Relaxed structures from a DFT study of SF6 adsorbed on hydroxylated monoclinic HfO2(001), with 7.6 bridging OH per nm²

They can include metastable forms and reference structures, such as a clean host or a free molecule. Learned potentials proposed many of the starting structures, and made any amorphous part.

A slab (F6H16Hf32O72S), relaxed in r2SCAN+rVV10 with the first 36 atoms held:
127
Lattice="10.179 0 0 0 10.3684 0 0 0 32" pbc="T T F"
H 3.292 1.962 5
H 8.381 1.962 5.001
H 3.289 7.146 5
H 8.379 7.145 5
O 3.831 1.323 5.473
O 8.92 1.323 5.473
O 3.829 6.508 5.472
O 8.919 6.507 5.472
H 0.565 0.193 5.641
H 5.654 0.192 5.641
H 0.564 5.377 5.64
H 5.653 5.374 5.643
O 4.339 3.885 5.775
O 9.429 3.885 5.775
O 4.34 9.069 5.774
O 9.429 9.069 5.774
O 1.188 0.791 6.1
O 6.277 0.791 6.099
O 1.187 5.975 6.099
O 6.276 5.973 6.1
Hf 2.993 4.966 6.691
Hf 8.083 4.966 6.691
Hf 2.994 10.15 6.691
Hf 8.083 10.15 6.691
Hf 5.069 2.405 6.925
Hf 10.159 2.406 6.925
Hf 5.069 7.59 6.924
Hf 10.158 7.59 6.924
O 1.733 3.438 7.218
O 6.823 3.437 7.218
O 1.733 8.621 7.218
O 6.823 8.621 7.218
O 3.591 1.225 8.029
O 8.681 1.225 8.029
O 3.591 6.409 8.028
O 8.681 6.409 8.028
O 4.034 3.887 8.312
O 9.123 3.887 8.313
O 4.034 9.071 8.312
O 9.123 9.072 8.312
O 0.814 1.645 8.836
O 5.905 1.642 8.834
O 0.814 6.829 8.836
O 5.905 6.826 8.834
Hf 2.463 2.772 9.203
Hf 7.552 2.771 9.203
Hf 2.463 7.955 9.202
Hf 7.552 7.955 9.203
Hf 4.699 0.218 9.655
Hf 9.789 0.217 9.655
Hf 4.7 5.402 9.656
Hf 9.789 5.402 9.656
O 1.3 4.262 9.943
O 6.386 4.257 9.949
O 1.299 9.443 9.945
O 6.386 9.441 9.948
O 3.129 1.327 10.597
O 8.219 1.327 10.597
O 3.13 6.511 10.598
O 8.219 6.511 10.598
O 3.624 3.838 10.876
O 8.711 3.839 10.878
O 3.623 9.022 10.878
O 8.712 9.022 10.877
O 0.359 0.898 11.535
O 5.453 0.906 11.532
O 0.359 6.084 11.537
O 5.453 6.09 11.534
Hf 2.056 4.948 11.819
Hf 7.146 4.949 11.822
Hf 2.055 10.13 11.82
Hf 7.144 10.132 11.819
Hf 4.29 2.4 12.272
Hf 9.377 2.4 12.271
Hf 4.287 7.583 12.275
Hf 9.377 7.584 12.274
O 0.868 3.497 12.611
O 5.95 3.51 12.629
O 0.863 8.686 12.622
O 5.946 8.696 12.629
O 2.715 1.278 13.169
O 7.798 1.282 13.17
O 2.709 6.465 13.172
O 7.801 6.466 13.175
O 3.175 3.947 13.438
O 8.264 3.95 13.443
O 3.172 9.13 13.442
O 8.261 9.132 13.437
O 5.001 1.757 14.272
O 10.088 1.761 14.265
O 4.998 6.942 14.271
O 10.085 6.949 14.279
Hf 1.681 2.756 14.533
Hf 6.768 2.764 14.546
Hf 1.676 7.946 14.546
Hf 6.766 7.947 14.545
Hf 3.747 0.213 14.792
Hf 8.834 0.219 14.786
Hf 3.744 5.399 14.792
Hf 8.834 5.405 14.798
O 0.489 4.392 15.297
O 5.569 4.399 15.342
O 0.488 9.6 15.315
O 5.569 9.581 15.345
O 2.397 1.291 15.716
O 7.49 1.299 15.719
O 2.399 6.478 15.721
O 7.476 6.48 15.72
H 1.098 4.991 15.774
H 6.188 5.01 15.791
H 1.106 10.213 15.765
H 6.19 10.186 15.8
O 2.913 3.848 15.996
O 8.009 3.854 16.002
O 2.915 9.033 16.002
O 8.009 9.039 15.992
H 3.446 3.202 16.465
H 8.541 3.204 16.467
H 3.456 8.384 16.459
H 8.548 8.4 16.464
F 0.217 7.847 17.62
F 9.913 5.67 17.708
F 1.514 6.462 18.785
S 10.165 6.805 18.788
F 8.63 7.147 18.772
F 0.232 7.935 19.849
F 9.924 5.76 19.934

A slab (F6H16Hf32O72S), relaxed in r2SCAN+rVV10 with the first 36 atoms held:
127
Lattice="10.179 0 0 0 10.3684 0 0 0 32" pbc="T T F"
H 3.292 1.962 5
H 8.381 1.962 5.001
H 3.289 7.146 5
H 8.379 7.145 5
O 3.831 1.323 5.473
O 8.92 1.323 5.473
O 3.829 6.508 5.472
O 8.919 6.507 5.472
H 0.565 0.193 5.641
H 5.654 0.192 5.641
H 0.564 5.377 5.64
H 5.653 5.374 5.643
O 4.339 3.885 5.775
O 9.429 3.885 5.775
O 4.34 9.069 5.774
O 9.429 9.069 5.774
O 1.188 0.791 6.1
O 6.277 0.791 6.099
O 1.187 5.975 6.099
O 6.276 5.973 6.1
Hf 2.993 4.966 6.691
Hf 8.083 4.966 6.691
Hf 2.994 10.15 6.691
Hf 8.083 10.15 6.691
Hf 5.069 2.405 6.925
Hf 10.159 2.406 6.925
Hf 5.069 7.59 6.924
Hf 10.158 7.59 6.924
O 1.733 3.438 7.218
O 6.823 3.437 7.218
O 1.733 8.621 7.218
O 6.823 8.621 7.218
O 3.591 1.225 8.029
O 8.681 1.225 8.029
O 3.591 6.409 8.028
O 8.681 6.409 8.028
O 4.034 3.887 8.312
O 9.123 3.887 8.313
O 4.033 9.071 8.313
O 9.123 9.071 8.312
O 0.816 1.643 8.834
O 5.905 1.642 8.833
O 0.815 6.827 8.834
O 5.905 6.826 8.834
Hf 2.463 2.772 9.203
Hf 7.552 2.771 9.202
Hf 2.462 7.955 9.203
Hf 7.552 7.955 9.202
Hf 4.699 0.218 9.655
Hf 9.79 0.217 9.655
Hf 4.699 5.402 9.655
Hf 9.789 5.402 9.655
O 1.296 4.258 9.948
O 6.385 4.257 9.948
O 1.297 9.441 9.95
O 6.387 9.441 9.946
O 3.13 1.327 10.597
O 8.22 1.327 10.597
O 3.129 6.512 10.598
O 8.219 6.511 10.597
O 3.622 3.839 10.877
O 8.71 3.84 10.878
O 3.622 9.024 10.881
O 8.713 9.023 10.878
O 0.363 0.905 11.533
O 5.453 0.906 11.53
O 0.363 6.091 11.533
O 5.452 6.09 11.532
Hf 2.055 4.949 11.82
Hf 7.144 4.948 11.82
Hf 2.057 10.133 11.823
Hf 7.144 10.131 11.819
Hf 4.288 2.399 12.273
Hf 9.374 2.398 12.271
Hf 4.287 7.583 12.274
Hf 9.38 7.585 12.274
O 0.855 3.512 12.626
O 5.947 3.513 12.63
O 0.862 8.694 12.631
O 5.95 8.69 12.624
O 2.713 1.284 13.171
O 7.797 1.279 13.169
O 2.71 6.467 13.173
O 7.804 6.464 13.171
O 3.17 3.948 13.438
O 8.26 3.945 13.442
O 3.175 9.136 13.449
O 8.262 9.128 13.439
O 5 1.756 14.263
O 10.085 1.758 14.263
O 5.003 6.935 14.269
O 10.092 6.942 14.274
Hf 1.672 2.761 14.539
Hf 6.767 2.76 14.545
Hf 1.68 7.948 14.55
Hf 6.768 7.941 14.54
Hf 3.743 0.222 14.803
Hf 8.838 0.212 14.788
Hf 3.745 5.396 14.792
Hf 8.836 5.399 14.792
O 0.478 4.396 15.342
O 5.567 4.393 15.346
O 0.481 9.584 15.34
O 5.571 9.572 15.326
O 2.358 1.279 15.707
O 7.5 1.297 15.717
O 2.402 6.478 15.721
O 7.488 6.476 15.719
H 1.099 5 15.798
H 6.189 5 15.798
H 1.103 10.209 15.77
H 6.19 10.175 15.786
O 2.917 3.841 15.993
O 8.006 3.85 16.002
O 2.923 9.036 16.008
O 8.006 9.033 15.998
H 3.455 3.203 16.468
H 8.547 3.2 16.455
H 3.463 8.386 16.463
H 8.542 8.387 16.463
F 4.91 1.546 17.144
F 6.208 0.148 18.307
F 6.368 2.339 18.63
F 4.033 0.245 18.727
S 5.207 1.288 18.695
F 4.191 2.436 19.053
F 5.488 1.044 20.218

A slab (F6H16Hf32O72S), relaxed in r2SCAN+rVV10 with the first 36 atoms held:
127
Lattice="10.179 0 0 0 10.3684 0 0 0 32" pbc="T T F"
H 3.292 1.962 5
H 8.381 1.962 5.001
H 3.289 7.146 5
H 8.379 7.145 5
O 3.831 1.323 5.473
O 8.92 1.323 5.473
O 3.829 6.508 5.472
O 8.919 6.507 5.472
H 0.565 0.193 5.641
H 5.654 0.192 5.641
H 0.564 5.377 5.64
H 5.653 5.374 5.643
O 4.339 3.885 5.775
O 9.429 3.885 5.775
O 4.34 9.069 5.774
O 9.429 9.069 5.774
O 1.188 0.791 6.1
O 6.277 0.791 6.099
O 1.187 5.975 6.099
O 6.276 5.973 6.1
Hf 2.993 4.966 6.691
Hf 8.083 4.966 6.691
Hf 2.994 10.15 6.691
Hf 8.083 10.15 6.691
Hf 5.069 2.405 6.925
Hf 10.159 2.406 6.925
Hf 5.069 7.59 6.924
Hf 10.158 7.59 6.924
O 1.733 3.438 7.218
O 6.823 3.437 7.218
O 1.733 8.621 7.218
O 6.823 8.621 7.218
O 3.591 1.225 8.029
O 8.681 1.225 8.029
O 3.591 6.409 8.028
O 8.681 6.409 8.028
O 4.034 3.887 8.312
O 9.123 3.887 8.313
O 4.033 9.071 8.313
O 9.123 9.071 8.312
O 0.816 1.642 8.834
O 5.905 1.642 8.833
O 0.815 6.827 8.834
O 5.905 6.826 8.834
Hf 2.463 2.772 9.203
Hf 7.552 2.771 9.202
Hf 2.462 7.955 9.203
Hf 7.552 7.955 9.202
Hf 4.699 0.218 9.655
Hf 9.79 0.217 9.656
Hf 4.699 5.402 9.655
Hf 9.789 5.402 9.655
O 1.296 4.257 9.948
O 6.385 4.256 9.948
O 1.297 9.441 9.95
O 6.387 9.442 9.946
O 3.13 1.327 10.597
O 8.22 1.327 10.597
O 3.129 6.511 10.598
O 8.219 6.511 10.597
O 3.622 3.839 10.877
O 8.71 3.839 10.878
O 3.622 9.023 10.881
O 8.713 9.023 10.878
O 0.363 0.905 11.533
O 5.453 0.905 11.531
O 0.363 6.09 11.533
O 5.452 6.089 11.532
Hf 2.055 4.949 11.82
Hf 7.144 4.948 11.82
Hf 2.057 10.133 11.823
Hf 7.144 10.13 11.819
Hf 4.288 2.399 12.273
Hf 9.374 2.398 12.272
Hf 4.287 7.583 12.274
Hf 9.38 7.585 12.274
O 0.855 3.512 12.626
O 5.947 3.512 12.63
O 0.862 8.694 12.631
O 5.95 8.688 12.623
O 2.713 1.283 13.171
O 7.797 1.279 13.169
O 2.71 6.467 13.173
O 7.805 6.463 13.171
O 3.17 3.948 13.438
O 8.26 3.944 13.443
O 3.176 9.136 13.449
O 8.262 9.128 13.439
O 4.999 1.756 14.264
O 10.084 1.757 14.263
O 5.003 6.934 14.269
O 10.092 6.941 14.275
Hf 1.672 2.76 14.539
Hf 6.767 2.759 14.545
Hf 1.68 7.947 14.55
Hf 6.769 7.94 14.54
Hf 3.743 0.221 14.803
Hf 8.838 0.212 14.788
Hf 3.746 5.396 14.792
Hf 8.836 5.398 14.792
O 0.479 4.396 15.343
O 5.568 4.393 15.346
O 0.481 9.583 15.34
O 5.572 9.572 15.324
O 2.356 1.278 15.707
O 7.499 1.295 15.718
O 2.402 6.477 15.721
O 7.488 6.475 15.719
H 1.1 5 15.798
H 6.189 5 15.797
H 1.103 10.21 15.769
H 6.19 10.175 15.783
O 2.918 3.839 15.993
O 8.006 3.849 16.002
O 2.923 9.035 16.008
O 8.006 9.032 15.997
H 3.457 3.202 16.468
H 8.548 3.199 16.456
H 3.464 8.385 16.463
H 8.542 8.386 16.462
F 4.904 1.525 17.147
F 6.183 0.103 18.301
F 4.003 0.2 18.698
S 5.18 1.24 18.697
F 6.345 2.288 18.664
F 4.164 2.385 19.062
F 5.442 0.969 20.219
